DFT results

| formula | symmetry | method | CIELAB lightness L* | CIE a* | CIELAB b* | chroma C* |
|---|---|---|---|---|---|---|
| Ca3Mg2Sn4 | C2/m | r2SCAN | 78 | -1 | -1 | 1 |
| Y2Ir3ZnSi4 | P-4m2, #115 | r2SCAN | 76 | 2 | 12 | 13 |
| Sc3Zr8 | C2/m, #12 | r2SCAN | 78 | 3 | 3 | 4 |
| Ti5Sb | P-62m, #189 | r2SCAN | 80 | 0.00 | 1 | 1 |
| TiPtAl | P-62c, #190 | r2SCAN | 79 | 4 | -1 | 4 |
| Zr3GeN | Cmcm, #63 | r2SCAN | 74 | 1 | 2 | 2 |
| WPt3Zn2 | P4/mmm, #123 | r2SCAN | 81 | -1 | 0.00 | 1 |
| Ca2Mn2Si2C | I4/mmm | r2SCAN+rVV10 | 74 | -2 | 2 | 2 |
| Sr2Ag4SbAs3 | P-4m2 | r2SCAN | 65 | 0.00 | -4 | 4 |
| Sc11Ir4Al9 | Cmmm, #65 | r2SCAN | 77 | 1 | 0.00 | 1 |
| Ni3Ir | I4/mmm, #139 | r2SCAN | 86 | 0.00 | 2 | 2 |
| Sr2Cu4Ga3Al | P-4m2 | r2SCAN | 87 | -1 | 9 | 9 |
| Y2RhIr3Ge4 | P-4m2, #115 | r2SCAN | 77 | 0.00 | 8 | 8 |
| V6Mo5Ir | Immm | r2SCAN | 81 | 2 | 3 | 3 |
| SmCu2Ge2 | I4/mmm, #139 | r2SCAN | 75 | 4 | -1 | 4 |
| Y4HfPd15 | P4/mmm, #123 | r2SCAN | 78 | 0.00 | -7 | 7 |
| WFe2Pt | P4/mmm, #123 | r2SCAN | 81 | 2 | 1 | 2 |
| Ba5Si4 | C2/m, #12 | r2SCAN | 70 | -1 | 2 | 3 |
| CoNiRh2 | P4/mmm | r2SCAN | 87 | 0.00 | 2 | 2 |
| BaAgAl2 | R-3m | r2SCAN | 71 | -3 | 2 | 3 |
| Sc4Zn3Ga | R-3m, #166 | r2SCAN | 77 | 1 | 3 | 3 |
| Ta4CoRh | P4/mcc, #124 | r2SCAN | 81 | 1 | 3 | 3 |
| La3MgCo | Pm-3m | r2SCAN | 79 | -3 | 8 | 8 |
| Co8Ga | I4/mmm | r2SCAN | 84 | -1 | 6 | 6 |